formula  case  theory  remark  infrared intensity (per cell, summed over both in-plane directions) [km/mol]
a-SiO2 (4.1 OH/nm²)  band of the torsion of CH3 bonded to N (mixed with the rock of CH3 bonded to N; one mode per cell) at the reacting site before the step O-H* + O-Hf(C5H5)(NMe2)2* → (O)2Hf(C5H5)(NMe2)* + HNMe2 (earlier: HfCp(NMe2)3 binds at O-H and loses NMe2 as HNMe2), cell area 1.5 nm²  DFT-PBEsol  not checked against measurements; one small patch, and a learned potential made the glass; rough, from few k-points  1.8